DFT results

Formula, Symmetry, Method, Depth of the self-trapped electron's level [eV], Electron self-trapping energy [eV]
M'-YTaO4, P2/c, DFT-r2SCAN, 1.39, 0.49